Computed values

Crystal & Symmetry & System & Functional & Result \\
\hline
CaMo$_6$S$_8$ & R$\bar{3}$ & - & PBEsol & ω$_{log}$ 14.5 meV; clean-limit London penetration depth 154 nm; superconducting coherence length in the clean limit 12 nm; relative spread of the superconducting gap Δ$_k$ across the Fermi surface 21 %; λ⟨ω²⟩ 465 meV² \\
Ba$_3$SrSi$_8$ & P$\bar{3}$m1 & - & PBEsol & ω$_{log}$ 20.7 meV; λ⟨ω²⟩ 243 meV² \\
TiV$_2$C$_3$ & Immm & spin-orbit: if heavy & r2SCAN & ω$_{log}$ 30.9 meV; r2SCAN London penetration depth λ$_L$ in the clean limit, including any SOC correction 50 nm; r2SCAN superconducting coherence length in the clean limit, including any spin-orbit correction 42 nm; superconducting gap variation across the Fermi surface (r2SCAN, SOC-corrected where applicable) 71 %; electron–phonon coupling constant times mean square phonon energy (r2SCAN, including any spin–orbit correction) 1262 meV² \\
TcRh & Pmma & spin-orbit: if heavy & r2SCAN & ω$_{log}$ 23.1 meV; r2SCAN London penetration depth λ$_L$ in the clean limit, including any SOC correction 37 nm; r2SCAN superconducting coherence length in the clean limit, including any spin-orbit correction 4105 nm; electron–phonon coupling constant times mean square phonon energy (r2SCAN, including any spin–orbit correction) 208 meV² \\